At the ωB97M-V/SMD//B3LYP-D4 with no outer waters level, the aqueous conversion of [Cu(H3SiO4)2(H2O)4] (octahedral, doublet, ligand bound by 2 O, protonated at O ×6) to [Cu(H3SiO4)2(H2O)2] (square planar, doublet, ligand bound by 2 O, protonated at O ×6) (balanced by liquid water; ligand, in any protonation state: silicate) (remark: not checked against measurements) shows a ΔG° at 25 °C of -11.8 kJ mol⁻¹. According to ωB97X-D3(BJ), gaseous AlO2 (name: aluminium dioxide) has a q_Hirshfeld(Al) of 0.80 e, a min. signed Hirshfeld charge on one O atom of -0.56 e, a most positive oxygen Hirshfeld atomic charge of -0.24 e, a Hirshfeld atomic spin population of aluminum of 0.04, a lowest Hirshfeld spin population (Nα − Nβ) on one O atom of 0.05 and a maximum Hirshfeld spin population on a single O atom of 0.91. According to r2SCAN+rVV10, the reaction Si-O + NH3 → Si-NH2 + H-O of one molecule with one Si-O bond in amorphous SiO2 (at one 1.61 Å bond picked as typical, with the attacked Si bonded to 4 O, and the leaving O to 2 Si at an angle of 158° to the bond, in the product) (remark: a learned potential made the glass) has an attacked-Si Bader charge of 3.22 e, a Bader charge q(O) of the leaving atom of -1.47 e, an AIM charge on the nitrogen atom from the reactant molecule of -1.67 e and a net Bader charge on the transferring H of 0.65 e. At the optB88-vdW//rev-vdW-DF2 level, the SiHBr3 adsorbate on Mo(110) (remark: the same calculation in rev-vdW-DF2 missed its lab check on binding energies; some starts fell apart, so it may be short-lived) shows a ΔG_ads (harmonic approximation, 200 °C, 10 Pa) of 0.20 eV, a ΔG_ads (harmonic approximation, 300 °C, 10 Pa) of 0.45 eV and a ΔG_ads (harmonic approximation, 400 °C, 10 Pa) of 0.70 eV. At the harmonic transition-state theory on r2SCAN+rVV10//rev-vdW-DF2 level, the reaction AlH(CH3)2I* + TaI4* → Al(CH3)2I* + TaHI4* on Al-terminated Al3Ta(110) (remark: the same calculation in rev-vdW-DF2 missed its lab check on barriers; close to its periodic image, so may depend on the cell's size; only an estimate, as no saddle converged; further bonds break past the saddle) shows a log10 of the forward rate constant in s⁻¹ at 200 °C, per site at unit coverages of -1.1, a log10 of the forward rate constant in s⁻¹ at 300 °C, per site at unit coverages of 1.4, a log10 of the forward rate constant in s⁻¹ at 400 °C, per site at unit coverages of 3.1 and a log10 of the reverse rate coefficient in s⁻¹ per surface site at 300 °C, for unit coverages of the reacting species of -0.5. At the ωB97M-V/C-PCM//B3LYP-D4 level, the aqueous cleavage of the B-O bond of [B(OH)F2-OSiH3]⁻ (a cluster model of borosilicate glass) by water (3 further explicit waters, in pure water, an alternative to the lowest path found, dissociative path) (remark: this method missed its lab check; rough, as a constrained structure stands in for a saddle) shows a ΔG‡ at 25 °C (maximum rise in G from the reactants or any prior minimum) of 109.8 kJ mol⁻¹. At the r2SCAN+rVV10 level, the etch step *ZrF4 + HCl(g) → *ZrF4-Cl + H (on 1 O) (HCl splitting its H-Cl bond) on fluorinated monoclinic ZrO2(-111), with 18.0 F per nm² (at a site with one Zr that starts bonded to O at 1.97, O at 1.99, O at 2.24, F at 2.02, F at 2.07, F at 2.16 and F at 2.36 Å, 1.33 nm² cell) (remark: the product is barely a minimum; the surface is metastable, as it has a lower form; charges from the smooth valence density) shows a combined Bader charge of the atoms originally in the gas phase, with the products still adsorbed of 0.13 e. According to ωB97M-V without VV10//ωB97X-D3(BJ), gaseous FeCp(CO) (name: carbonyl(cyclopentadienyl)iron) (remark: not checked against measurements) has a rotationally averaged electronic polarisability in the static limit of 15.0 Å^3. At the transition-state theory on r2SCAN+rVV10 level, the reaction N-H* + Ru(acac)3 → N-Ru(acac)2* + Hacac (Ru(acac)3 = tris(acetylacetonato)ruthenium) at a full inhibitor layer of acetic acid (bound by AcOH + NH2* → C2H3O2* + NH3; 4.3 per nm²) on amorphous Si3N4, surface groups: 4.3 NH2/nm² + 4.3 NH/nm² (10 Pa gas pressure, 1.16 nm² cell) (remark: not checked against measurements; from a constrained structure, not a true saddle; its edge-sharing tetrahedra may be unusually reactive; one patch of a glass that a learned potential made; the slab has a lower form; with estimated vibrations) shows a log10 of the fraction of impinging molecules that react at 250 °C of -35.9. According to r2SCAN, a threefold-coordinated Si atom with one dangling bond and three N neighbours, near the interface between Si3N4 and the polar faces of Al0.25Ga0.75N (1.0 Å into the amorphous Si3N4 from interface 2, the N face, (000-1), of Al0.25Ga0.75N against Si3N4, total charge 0, reaction: Si• + HF → Si-F + H) (remark: one path at one site in one model; the released atom ends up bonded, not free; not checked against measurements) has a reaction energy from isolated reactants to isolated products of -0.75 eV. At the optB88-vdW//rev-vdW-DF2 level, the surface reaction AlHI_ads → AlI_ads + H_ads on Al3Sc(111), Al/Sc termination (remark: the same calculation in rev-vdW-DF2 missed its lab check; no saddle, as the path falls straight to the products) shows a forward barrier on the proposed reaction coordinate, measured from the adsorbed reactant of 0.43 eV. At the HSE06-D3(BJ)//r2SCAN+rVV10 level, the ligand transfer F* + SiCl2(CH3)2 → Cl* + SiFCl(CH3)2, which hands Cl to a top Al atom (originally bonded to 5 F) on α-AlF3(01-12), five-coordinated site (surface area of 1.92 nm² per cell) (remark: not checked against measurements; the ligand ends on another atom) shows a reaction energy ΔE = E(separated products) − E(separated reactants) of -0.12 eV and a product desorption energy of 0.92 eV. At the rev-vdW-DF2 level, bond scission in SiCl4* yielding SiCl3* + Cl* on hexagonal MoSi2(10-11) terminated by Si atoms shows a Si–Cl distance in the transition state, breaking bond of 2.24 Å, an absolute value of the transition-state imaginary frequency, frozen slab of 80 cm⁻¹, a q_Bader(ads) at the TS of -0.32 e and a change in forward activation energy on including zero-point energy of -0.03 eV. At the HISS level, an interstitial Ti atom (Ti(i)) in monoclinic hafnia (space group P21/c) (spin magnetic moments of 0 and 1 μB in charge states +2 and +1, respectively) (remark: the spin is unsure; a lower electronic state was found; the host also self-traps holes; such values missed their lab check) shows a vertical optical emission energy, defect to valence band, charge +1 before capture of 3.93 eV and a vertical excitation energy from the VBM to the defect level, initial charge state +2 of 5.71 eV. According to B2GP-PLYP-D3(BJ)//ωB97X-D3(BJ), the gas-phase dissociation MoCl5(SMe2) → MoCl5 + Me2S (remark: not checked against measurements) has a BDE(0 K) of 1.00 eV. According to r2SCAN+rVV10//rev-vdW-DF2, AlH3F* → AlH3* + F* on the Al-terminated Al3Ti(110) surface (remark: the same calculation in rev-vdW-DF2 missed its lab check) has an Ea from the adsorbed reactant of 0.49 eV.